Simulation summary

We ran HSE on K5PtCuO2 (P4/mmm, #123) and found that its calculated smallest direct gap is 0.849 eV.
When Li2SrGeSe4 (I-42m, #121) (1 GPa) is calculated with HSE, the calculated smallest direct gap is 2.237 eV and the median energy of the optical transitions is 6.657 eV.
When CuScTe2 (Pm, #6) (lattice parameters set to CuAlTe2 values) is calculated with rev-vdW-DF2, the calculated smallest direct gap is 1.349 eV.
When LiCaLuF6 (P3) (-0.8% uniaxial strain along [1-100]) is calculated with HSE, the calculated smallest direct gap is 10.29 eV.
We ran r²SCAN on KHBr2 (I4/mcm, #140) and found that its calculated smallest direct gap is 5.234 eV.
We ran HSE on In2GeF4 (I4/mmm, #139) and found that its calculated smallest direct gap is 2.500 eV and its median energy of the optical transitions is 4.412 eV.
When MgBeSi2As4 (I-4, #82) (ε_biax = -2% in the (001) plane) is calculated with GGA-PBEsol, the calculated smallest direct gap is 1.054 eV.
We ran rev-vdW-DF2 on TiSOCl6 (P-1, #2) (biaxially strained by -3% in the (001) plane, cell otherwise fixed) and found that its calculated smallest direct gap is 2.321 eV.